Q: What does r2SCAN+rVV10//rev-vdW-DF2 give for the reaction CH3C(O)CHC(CH2)O* → CH2C(O)CHC(CH2)O* + H* on Rh(211) (remark: not checked against measurements; the slab's lower magnetic state isn't used)?
A: The energy change of the surface reaction, each species adsorbed on its own is -0.37 eV.

Task: estimate the r2SCAN+rVV10//rev-vdW-DF2 result for surface decomposition of SiFI3* to SiFI2* + I* on the Si termination of TiSi2(111) in the C54 phase (remark: not checked against measurements).
Answer: energy change of the surface reaction, each species adsorbed on its own -1.13 eV

Task: estimate the rev-vdW-DF2 result for the reaction RuCl4* + H* → RuCl3* + HCl* on Ru/Si-terminated CsCl-type RuSi(110) (remark: this method puts whole depositions too far uphill).
Answer: energy change of the surface reaction, each species adsorbed on its own 0.75 eV

Q: What does rev-vdW-DF2 give for the reaction TiI* + H* → Ti* + HI* on Al-terminated γ-TiAl(110) (remark: this method puts whole depositions too far uphill)?
A: The energy change of the surface reaction, each species adsorbed on its own is 2.57 eV.

Q: What does RPBE//rev-vdW-DF2 give for HN(CH3)2(ads) → N(CH3)2(ads) + H(ads) on CoAl(110) with mixed Al/Co termination (remark: not checked against measurements)?
A: The energy change of the surface reaction, each species adsorbed on its own is -0.05 eV.

Task: estimate the rev-vdW-DF2//r2SCAN+rVV10 result for the reaction [O]* + Mo(CO)6 → [O]Mo(CO)5* + CO at a full inhibitor layer of butanoic acid (bound by nPrCOOH → C4H7O* + O* + ½ H2; 3.9 per nm²) on bare Mo(110) (1.54 nm² cell) (remark: not checked against measurements).
Answer: reaction energy with the products still adsorbed, referenced to the separated reactants 0.97 eV

Task: estimate the HSE06-D3(BJ)//r2SCAN+rVV10 result for the reaction Ga (second layer) + Ge (top layer) → Ga (top layer) + Ge (second layer) (direct exchange between the top two layers; the two bonded atoms swap places directly, with no adatom or vacancy to help) on clean Si(001)-2x1, Ge top layer (2.36 nm² slab cell) (remark: not checked against measurements).
Answer: ΔE_rxn, product at the best site found -0.50 eV

Q: What does RPBE//r2SCAN+rVV10 give for the reaction OH* + H2 → H* + H2O on TiN(111) with a full monolayer of O at the next-layer N lattice sites and 1/3 ML H bonded to O (lateral cell area: 0.93 nm²) (remark: not checked against measurements)?
A: The reaction energy with the products still adsorbed, referenced to the separated reactants is 0.83 eV, the ΔE_r for non-interacting reactants going to non-interacting products is 1.09 eV and the desorption energy of the gaseous by-product is 0.25 eV.

Q: What does rev-vdW-DF2 give for H loss from Ta(NH2)Cl2* to give Ta(NH)Cl2* and H* on the N-terminated (10-11) facet of epsilon-TaN (remark: this method puts whole depositions too far uphill)?
A: The energy change of the surface reaction, each species adsorbed on its own is -1.39 eV.

Q: What does optB88-vdW//r2SCAN+rVV10 give for the reaction O-[C3H9Si]* + Ru(acac)2(CO)2 → O-Ru(acac)(CO)2* + [C3H9Si]acac (Ru(acac)2(CO)2 = bis(acetylacetonato)dicarbonylruthenium) at a full inhibitor layer of (dimethylamino)trimethylsilane (bound by SiMe3(NMe2) + H* → SiC3H9* + C2H7N; 2.8 per nm²), less one molecule per cell, on amorphous SiO2 with 4.1 OH/nm² (lateral cell area: 1.45 nm²) (remark: not checked against measurements; one patch of a glass that a learned potential made; the slab has a lower form)?
A: The reaction energy with the products still adsorbed, referenced to the separated reactants is 1.31 eV and the ΔE_r for non-interacting reactants going to non-interacting products is 1.70 eV.

Task: estimate the rev-vdW-DF2//r2SCAN+rVV10 result for the reaction Ru(tmm)(CO)3 → C7H5O3Ru* + H* (by C-H scission; Ru(tmm)(CO)3 = tricarbonyl(trimethylenemethane)ruthenium) at a full inhibitor layer of acetylacetone (enol) (bound by Hacac → C5H7O2* + ½ H2; 2.5 per nm²), less one molecule per cell, on clean Ru(0001) (lateral cell area: 1.57 nm²) (remark: not checked against measurements).
Answer: reaction energy with the products still adsorbed, referenced to the separated reactants -2.37 eV

Task: estimate the RPBE//rev-vdW-DF2 result for the dissociation of adsorbed CH3CCH into adsorbed CH3CC and H on Mo/N-terminated β-Mo2N(001) (remark: not checked against measurements).
Answer: energy change of the surface reaction, each species adsorbed on its own -0.18 eV

Q: What does rev-vdW-DF2 on r2SCAN+rVV10 geometries give for the reaction B-C + H2O → B-OH + H-C of one molecule with one B-C bond in amorphous SiBCN containing 8 atomic percent hydrogen (modeled as Si28B24N54C8H10) (at one 1.42 Å bond picked for a low transition state, with the attacked B bonded to 1 N and 1 C, and the leaving C to 1 B and 2 Si at angles of 117° and 125° to the bond) (remark: the same calculation in r2SCAN+rVV10 missed its lab check on reaction energies; the glass is a bond-switching model; this glass's gap and easiest reactions may be those of defects; the molecule splits at another bond first; the attacked bond doesn't fully break)?
A: The product-state energy with the free molecule plus empty glass as the zero of energy (negative = more stable) is -2.06 eV.

Q: What does r2SCAN+rVV10//rev-vdW-DF2 give for CH3OH* → CH2OH* + H* on Ni(111) (remark: not checked against measurements)?
A: The energy change of the surface reaction, each species adsorbed on its own is 0.02 eV.

Task: estimate the optB88-vdW//rev-vdW-DF2 result for CH3CHCHC(ads) → CH3CCHC(ads) + H(ads) on IrAl(110) with mixed Al/Ir termination (remark: not checked against measurements).
Answer: energy change of the surface reaction, each species adsorbed on its own 0.13 eV

Task: estimate the r2SCAN+rVV10//rev-vdW-DF2 result for Al–CH3CH(CH2)CH3 bond cleavage in Al(CH3CH(CH2)CH3)* to give Al* + CH3CH(CH2)CH3* on the Al-terminated (100) surface of RuAl (remark: this method puts whole depositions too far uphill).
Answer: energy change of the surface reaction, each species adsorbed on its own -0.08 eV